Compound, Case, Method, Remark, Quadrupole coupling C_Q of ⁶⁷Zn [MHz]
InGaZnO4 in the amorphous phase, "Zn atom (bonded to 5 O; to 4 O without the defect; 2.41 Å from the defect) at interstitial H (charge -1; as a hydroxyl; nearest metals Zn at 2.2 Å, Zn at 2.4 Å, In at 2.8 Å, Ga at 2.9 Å and Zn at 3.1 Å)", HSE06 on r2SCAN geometries, "such values missed their lab check; a learned potential made the glass; metals trap two of the electrons, and in HSE06 such forms are almost never as stable as charge +1; includes a lasting rearrangement of the glass", 43.6
non-crystalline In–Ga–Zn oxide with [In]:[Ga]:[Zn] = 1:1:4, "Zn atom (bonded to 4 O; 3.90 Å from the defect) at an O vacancy holding one H (charge +1; as H on metal; the missing O was bonded to 4 Zn; nearest metals Zn at 1.9 Å, Zn at 2.1 Å, Zn at 2.4 Å, Zn at 2.8 Å and Zn at 2.9 Å)", LAK on r2SCAN geometries, such values missed their lab check; a learned potential made the glass, 11.2
amorphous In-Zn mixed oxide with a molar In-to-Zn ratio of 1:3, "Zn atom (bonded to 4 O at 1.92 to 2.05 Å) (the higher in coupling of 2 such), defect-free, quenched sample 2", LAK on r2SCAN geometries, such values missed their lab check; a learned potential made the glass, 21.1